Rb3CuO2 (space group P41212, no. 92) by r2SCAN+rVV10 => net magnetic moment 0.00 μB/atom
Lu3Au3Sb4 (space group I-43d, no. 220) by DFT (r2SCAN) => Fröhlich coupling α of the holes 0.33, binding of the holes' large polaron 4.0 meV, mass of the holes' large polaron 0.644 mₑ, electronic permittivity behind the polarons 23.79, static permittivity behind the polarons 33.5, mean energy of the longitudinal polar phonons 12 meV
Rb2CdO2 (space group P2/c, no. 13) by DFT (r2SCAN) => calculated least direct gap 1.75 eV
ThZnSbN (space group P4/nmm, no. 129) by r2SCAN+rVV10 => net magnetic moment 0.00 μB/atom